Calculations on P replacing Al (PAl) in Al₈As₇Sb (F4̄3m) (ordered-alloy host, Wyckoff position 16e, coordinated by 3 As and 1 Sb (mean bond length 2.49 Å)) with r²SCAN with HSE06 band edges yield a no-phonon line energy for electron trapping by the defect in charge state +2 of 1.01 eV, a reorganization energy for electron capture by the q = +2 defect of 0.24 eV, a mean phonon energy Eph for capture of an electron by the +2 charge state of 28 meV, a lower bound on the HR factor for electron capture at charge +2 of 8.7, a classical CC-diagram barrier to nonradiative electron trapping by a defect of charge +2 of 0.62 eV and a FWHM at 300 K of the luminescence from electron capture by a centre of charge +2 of 0.27 eV. With HSE, we obtain for Re on Zr's site in ZrSiO4 (I41/amd) a no-phonon line energy for electron trapping by the defect in charge state +1 of 3.40 eV, a reorganization energy for electron capture by the q = +1 defect of 1.89 eV, a mean phonon energy Eph for capture of an electron by the +1 charge state of 69 meV, a lower bound on the HR factor for electron capture at charge +1 of 27.5, a classical CC-diagram barrier to nonradiative electron trapping by a defect of charge +1 of 0.30 eV and a PL peak position for radiative electron capture by the +1 charge state of 1.51 eV. Calculations on Si replacing Se (SiSe) in antimonselite (antimony triselenide) (4c Wyckoff site, 3 Sb neighbors, mean distance 2.87 Å) with r²SCAN+rVV10 with HSE06 band edges yield a zero-phonon line for hole capture in charge state -2 of 0.71 eV, a dFC (hole capture, initial charge state -2) of 0.29 eV, a ⟨ħω⟩ (h⁺ capture, initial q = -2) of 12 meV, a lower limit on the Huang–Rhys factor for hole capture by a center of charge -2 of 23.6, a classical barrier height Eb for nonradiative h⁺ capture at q = -2 of 0.16 eV and an emission linewidth at 300 K for hole capture by the -2 charge state of 0.29 eV. With r²SCAN with HSE06 band edges, we obtain for interstitial Fe in HfSiO4 (I41/amd) (remark: a lower state may be missing) a no-phonon line energy for electron trapping by the defect in charge state +2 of 3.70 eV, a reorganization energy for electron capture by the q = +2 defect of 1.06 eV, a mean phonon energy Eph for capture of an electron by the +2 charge state of 69 meV, a lower bound on the HR factor for electron capture at charge +2 of 15.4, a classical CC-diagram barrier to nonradiative electron trapping by a defect of charge +2 of 1.65 eV and a FWHM at 300 K of the luminescence from electron capture by a centre of charge +2 of 0.68 eV. With r²SCAN with HSE06 band edges, we obtain for a Pt interstitial (Ptᵢ) in rhombohedral BTO (R3m) (remark: a lower state may be missing) a no-phonon line energy for electron trapping by the defect in charge state +3 of 2.93 eV, a reorganization energy for electron capture by the q = +3 defect of 0.76 eV, a mean phonon energy Eph for capture of an electron by the +3 charge state of 70 meV, a lower bound on the HR factor for electron capture at charge +3 of 10.7, a classical CC-diagram barrier to nonradiative electron trapping by a defect of charge +3 of 1.56 eV and a FWHM at 300 K of the luminescence from electron capture by a centre of charge +3 of 0.58 eV. With DD-RSH-CAM, we obtain for Fe replacing C (FeC) in Si₂CN₄ (silicon carbodiimide nitride) (Aea2) (remark: this method missed its lab check on levels) a no-phonon line energy for electron trapping by the defect in charge state 0 of 3.76 eV, a reorganization energy for electron capture by the q = 0 defect of 0.91 eV, a mean phonon energy Eph for capture of an electron by the 0 charge state of 89 meV, a lower bound on the HR factor for electron capture at charge 0 of 10.1, a classical CC-diagram barrier to nonradiative electron trapping by a defect of charge 0 of 2.24 eV and a PL peak position for radiative electron capture by the 0 charge state of 2.85 eV. Calculations on Pt replacing Ga (PtGa) in gallium aluminum phosphide (Ga₃AlP₄) (P4̄3m) (chemically ordered alloy) with HSE yield a no-phonon line energy for electron trapping by the defect in charge state 0 of 1.15 eV, a reorganization energy for electron capture by the q = 0 defect of 0.21 eV, a mean phonon energy Eph for capture of an electron by the 0 charge state of 33 meV, a lower bound on the HR factor for electron capture at charge 0 of 6.3, a classical CC-diagram barrier to nonradiative electron trapping by a defect of charge 0 of 1.04 eV and a PL peak position for radiative electron capture by the 0 charge state of 0.94 eV. With r²SCAN+rVV10 with HSE06 band edges, we obtain for Be replacing Mo (BeMo) in 3R-molybdenum disulphide (remark: a lower state may be missing) a zero-phonon line for hole capture in charge state -2 of 0.93 eV, a dFC (hole capture, initial charge state -2) of 0.07 eV and an emission linewidth at 300 K for hole capture by the -2 charge state of 0.14 eV.